Calculated properties

We ran LDA on rutile-phase TiO2 containing 2 Sc and 1 W in place of Ti atoms per 16 formula units (most stable arrangement identified, unstressed, Cm (No. 8), ideal rutile frame with a ≤ b, mechanically clamped monodomain at 0 K) (remark: the same calculation in r2SCAN+rVV10 missed its lab check; the rutile cell can't hold a distortion that may lower it; functionals disagree on how polar it is; the cell is polar, so this may be a frozen ferroelectric's response; undoped rutile TiO2 comes out much too soft) and found that its secant permittivity along b between ±1 MV/cm is 145, its polarisation response to a 1 MV/cm field along b, in the less polarisable sense is 12.30 μC/cm2, its volumetric capacitive energy density at 1 MV cm⁻¹ along b, for the field sign giving the smaller induced polarization is 5.40 J/cm³, its change in polarization on applying 1 MV/cm along the softer of the ±b directions is 13.15 μC/cm2 and its b-axis energy storage density (ESD) at 1 MV/cm in the softer sense is 5.86 J/cm³.